{"compound": "PtNiCu2", "space_group": "I-4m2", "method": "PET-OMat-S (machine-learned potential)", "Debye temperature (elastic) [K]": 320.0}
{"compound": "CuNbAl2", "space_group": "P4/mmm", "method": "DFT-PBEsol", "Debye temperature (elastic) [K]": 529.7}
{"compound": "LuMoO4I", "space_group": "C2/m", "method": "B3LYP", "Debye temperature (elastic) [K]": 266.2}
{"compound": "MgPtPd2", "space_group": "P4/mmm", "method": "optPBE-vdW", "Debye temperature (elastic) [K]": 275.4}
{"compound": "rubidium telluride Rb2Te5", "space_group": "C2/m", "method": "DFT-r2SCAN", "Debye temperature (elastic) [K]": 124.7}
{"compound": "Hf-Zr-Co-Zn compound HfZrCo2Zn", "space_group": "Imm2", "method": "HSE12s", "Debye temperature (elastic) [K]": 257.7}
{"compound": "Sc2AsPO6", "space_group": "R3m", "method": "SevenNet-0 (machine-learned potential)", "Debye temperature (elastic) [K]": 368.8}
{"compound": "SrPbHf2S4O2", "space_group": "Imm2", "method": "DFT-r2SCAN", "Debye temperature (elastic) [K]": 299.1}
{"compound": "ordered Si0.5Ge0.125Sn0.375", "space_group": "Cmm2", "method": "DFT-HSE06", "Debye temperature (elastic) [K]": 359.7}
{"compound": "cesium rubidium cadmium phosphide CsRbCd2P2", "space_group": "P-3m1", "method": "DFT-PBEsol", "Debye temperature (elastic) [K]": 223.1}
{"compound": "Al3PAs2", "space_group": "Imm2", "method": "GFN1-xTB (tight binding)", "Debye temperature (elastic) [K]": 367.1}
{"compound": "scandium gallium aluminum nitride Sc2GaAlN4", "space_group": "P4/mmm", "method": "DFT-PBEsol", "Debye temperature (elastic) [K]": 860.7}
{"compound": "YNiSi", "space_group": "P-6m2", "method": "DFT-PBEsol", "Debye temperature (elastic) [K]": 372.2}
{"compound": "calcium zinc phosphide CaZnP", "space_group": "C2/m", "method": "DFT-PBEsol", "Debye temperature (elastic) [K]": 357.6}
{"compound": "lead germanide Pb2Ge3", "space_group": "C2/m", "method": "DFT-PBEsol", "Debye temperature (elastic) [K]": 182.2}
{"compound": "LuTlSSe", "space_group": "P-6m2", "method": "DFT-PBEsol", "Debye temperature (elastic) [K]": 209.8}